Computed values

r²SCAN+U gives Ra₂La₄CuPtO₁₀ in Cmmm a magnitude of ms(Cu) with SOC of 0.62 Bohr magnetons and a net μ_spin (SOC) of 1.00 μB per formula unit.
HSE predicts that C26H26BrN3O3 in P1 has a calculated bandgap of 3.2 eV.
r²SCAN+U gives K₂NiRh₃F₁₂ in R3̄m a PDOS(EF) of nickel 3d orbitals per eV per atom of Ni of 0.011, a PDOS(EF) of rhodium 4d orbitals per eV per atom of Rh of 1.10 and a PDOS(EF) of fluorine 2p orbitals per eV per atom of F of 0.080.
r²SCAN shifted to the HSE06 gap predicts that Li₂CaSiO₄ (lithium calcium orthosilicate) in I4̄2m has a n(E ⊥ c) at 589 nm of 1.68 and a RI at 589 nm (along c) of 1.70.